Calculated properties

With HSE06 hybrid DFT, we obtain for monoclinic PtGaS (platinum gallium sulfide) [No. 14] a net spin moment of 0.00 Bohr magnetons per atom.

With r2SCAN+U, we obtain for cubic Cs$_{2}$RbFeF$_{6}$ (cesium rubidium iron fluoride) [No. 225] a bulk modulus K of 38 GPa.

Calculations on hexagonal NaNbSe$_{2}$ (sodium niobium selenide) [No. 194] with r2SCAN+rVV10 yield a density of 5.64 g/cm3, an E$_{hull}$ (compound itself excluded from the hull) of -41 meV/atom and an E$_{coh}$ per atom of 4.53 eV per atom.

With r2SCAN meta-GGA, we obtain for trigonal Ca$_{9}$N (calcium nitride) [No. 164] (no spin) a density of 1.71 g/cm3 and a DOS at the Fermi level of 0.979 per eV per atom.

With r2SCAN meta-GGA, we obtain for tetragonal KNbO$_{7}$Si$_{2}$ [No. 100] an enthalpy of formation of -2.94 eV per atom.

Calculations on CdI [R-3m] with DD-RSH-CAM with spin-orbit coupling yield a calculated energy gap of 3.09 eV.

Calculations on trigonal LaPr$_{4}$GaH$_{4}$ (lanthanum praseodymium gallium hydride) [No. 164] with GGA-PBEsol yield a density of 6.01 g/cm3, an E$_{hull}$ (compound itself excluded from the hull) of 159 meV/atom and a DOS at the Fermi level of 0.91 per eV per atom.

Calculations on YSbO4 [C2/c] with HSE06 hybrid DFT yield a calculated minimum direct band gap of 4.06 eV.

Calculations on orthorhombic Mg$_{2}$TaN$_{3}$ (magnesium tantalum nitride) [No. 36] with r2SCAN meta-GGA yield a hydrostatic piezoelectric strain constant of 6.1 pC/N, an algebraically smallest principal piezoelectric strain constant under a polar-axis field of -11.3 pC/N, a maximum shear piezoelectric coefficient of 28.4 pC/N and a largest squared coupling factor of the thickness-shear mode of 22.1 %.

With Boltzmann equation in PET-MAD, on a structure that the potential relaxed and DFT didn't, we obtain for orthorhombic AgCsP$_{2}$Si [No. 67] (temperature: 300) a coherence fraction κ$_{C}$/κ$_{L}$ at 300 K (MLIP, BTE) of 4.00 %, a 4-phonon scattering normalised by total scattering for heat-transporting modes at 300 K (phonon Boltzmann equation, MLFF) of 19.0 %, a Λ$_{50}$ at 300 K (phonon BTE, MLIP) of 9.1 nm, a 300 K lattice thermal conductivity (LTC) along a from the Peierls–Boltzmann equation using a machine-learned potential of 4.12 W/(m K), a κ$_{lat}$ along the b axis at 300 K from the phonon Boltzmann equation with a machine-learned potential of 0.70 W/(m K) and a c-axis lattice thermal conductivity at 300 K from the Boltzmann transport equation with a machine-learned potential of 1.60 W/(m K).

Calculations on the orthorhombic intermetallic Rb$_{3}$Au$_{7}$(110) surface [No. 65] with r2SCAN meta-GGA yield a γ$_{surf}$ of 0.41 J m-2.

Calculations on α-diarsenic tritelluride [No. 12] (temperature: 300, bands: hse06, carriers: holes, doping: 19) with strained cells' stresses (r2SCAN+rVV10) yield a longitudinal (P-wave) modulus fed into AMSET of 51 GPa.

Calculations on HgGa2SiSb4 [I-42m] with HSE06 hybrid DFT yield a calculated energy gap of 0.47 eV.

Calculations on trigonal intermetallic ScMgAl$_{2}$ [No. 156] with r2SCAN+rVV10 yield a net spin moment of 0.00 Bohr magnetons per atom.

Calculations on TiFe4Co4ZnGa2 [I-4m2] with r2SCAN meta-GGA yield a density of 8.21 g/cm3, an E$_{hull}$ (compound itself excluded from the hull) of 144 meV/atom, an E$_{coh}$ per atom of 4.26 eV per atom and a DOS at the Fermi level of 0.71 per eV per atom.

Calculations on rhombohedral LiAgSe (lithium silver selenide) [No. 166] with r2SCAN+D4 yield a net spin moment of 0.00 Bohr magnetons per atom.